DFT results

r²SCAN+rVV10 run on BeB2C4N2 (P-3m1, #164) finished: B0 = 363 GPa